Compound, Symmetry, Case, Theory, Remark, Result
ZrPt8, I4/mmm, (301) surface, r²SCAN, -, E_vac − E_F 5.24 eV
Ti4Ca4O11 (1-11), No. 1, -, r²SCAN, -, surface energy per unit area 1.12 J/m²
Sr2VO9P2, No. 9, -, derived from the RPA on the spins' coupling (on r2SCAN+U's orbitals), too small to rank the orders, E_FM − E_AFM for the lowest antiparallel configuration (RPA) 0.3 meV per magnetic atom
In2Co21B6, No. 225, "j: 1.2, double counting: fixed, bands: r2scan, kelvin: 600", r2SCAN+DMFT at 600 K with J = 1.2 eV and a fixed double counting, -, share of the density of states projected onto magnetic ions at the poorer gap edge in dynamical mean-field theory (0 if there is no gap or a wide band sets it) 0.00 %
CuMg2InSe4, Cm, -, r²SCAN, -, compression modulus 53 GPa
Mn3Si2Se6 (0001), No. 163, -, r²SCAN, -, ionization potential 5.35 eV
Ti2Cr2LaCa3O12, No. 1, -, r²SCAN, -, net spin moment 0.00 Bohr magnetons per atom
CrB-type NbB, -, -, the RPA on formation and cohesion (on r2SCAN's orbitals), -, compound formation energy from RPA total energies -0.84 eV/atom; RPA atomization energy per atom 7.12 eV/atom